First-principles data

MACE-MPA-0 (machine-learned potential) gives PdPtAu$_2$ (P$\bar{6}$m2) an E$_f$ of 0.0 eV per atom.
DFT (PBEsol) predicts that Ta$_3$GeO$_8$ (I$\bar{4}$2m) has an E$_f$ of -2.4 eV per atom.